DFT results

Compound, Case, Method, Remark, "κ⊥ (static, perpendicular to c, fixed strain)", Static k value along c at fixed strain
"GaN (wurtzite), Nd content 33.3% of cation sites", "fully relaxed, single Ga₃₂Nd₁₆N₄₈ SQS", r2SCAN, not checked against measurements, 13.69, 16.76